With r2SCAN meta-GGA, we obtain for Co5Cu in #38 a distance between nearest cobalt atoms of 2.44 Å and a distance between nearest copper atoms of 2.48 Å. With r2SCAN meta-GGA, we obtain for Sc6SnP2S3 in C2/m a calculated bandgap of 0.0 eV. With r2SCAN meta-GGA, we obtain for NaBrO2 in #14 a number of electrons in occupied 4p states per Br atom of 3.6, a centroid of the occupied Br 4p PDOS (E_VBM = 0) of -4.92 eV, a number of electrons in occupied 2p states per O atom of 4.8 and a centroid of the occupied O 2p PDOS (E_VBM = 0) of -3.02 eV. Calculations on Pd(AsF6)Cl in #1 with r²SCAN+rVV10 yield a volume of 14 A^3/atom. With r²SCAN+rVV10, we obtain for Rb2SnAsH in #11 a mean net atomic charge of Rb from Bader analysis of 0.75 e, a mean net atomic charge of Sn from Bader analysis of 0.24 e, a mean net atomic charge of As from Bader analysis of -1.20 e and a mean net atomic charge of H from Bader analysis of -0.53 e. Calculations on RbPbCuBr4 in P21/m with r²SCAN+rVV10 yield an E_f of -1.1 eV per atom. With r2SCAN meta-GGA, we obtain for Li4Ca3Ge2N6 in #12 an electron m* (∥ b) of 0.36 m₀, an electron effective mass at 5° from c* of 1.2 m₀ and an electron effective mass m_e* at 5° from a of 5.0 m₀. With r2SCAN meta-GGA, we obtain for Sc3Co2Ga7 in P2/m an average QTAIM atomic volume of Sc of 11.9 Å^3, an average QTAIM atomic volume of Co of 16.2 Å^3 and an average QTAIM atomic volume of Ga of 18.7 Å^3. With r2SCAN meta-GGA, we obtain for VNi4Cu3 in #139 a color coordinate L* of 86, a colour parameter a* of 0.00, a CIE 1976 b* coordinate of 2 and a metric chroma C*_ab of 2. With r2SCAN meta-GGA, we obtain for Fe2CoInN in #123 an unscreened intraband plasma energy of 3.32 eV, a smallest principal Drude plasma energy ħω_p of 2.87 eV, an energy of the lowest plasmon mode of 15.23 eV, a total solar absorptance of an opaque surface of 50 %, a T_lum (film thickness 10 nm) of 28 % and a hyperbolic bandwidth of 0.00 eV. With r2SCAN meta-GGA, we obtain for TmSbO4 in #14 an effective mass of holes at an angle of 19° to [101] of 3.9 m₀, a m*_h,b of 4.6 m₀ and an effective mass of holes at an angle of 20° to [10−1] of 7.5 m₀. Calculations on NiPd4Pt4 in #139 with r2SCAN meta-GGA yield an electronic density of states N(E_F) with SO coupling of 1.23 per eV per atom. Calculations on Ba4As3 in I-43d with r²SCAN+rVV10 yield a B_0 of 35 GPa. Calculations on LaSc2 in P-3m1 with r2SCAN meta-GGA yield an E_f of 0.1 eV per atom. With r²SCAN+rVV10, we obtain for C18H12Cl2N2O4 in #2 a VB1–VB2 splitting of 0.77 eV. Calculations on LiScPu2S4 in #10 with r2SCAN meta-GGA yield an average QTAIM atomic volume of Li of 3.7 Å^3, an average QTAIM atomic volume of Sc of 10.7 Å^3, an average QTAIM atomic volume of Pu of 20.7 Å^3 and an average QTAIM atomic volume of S of 26.6 Å^3.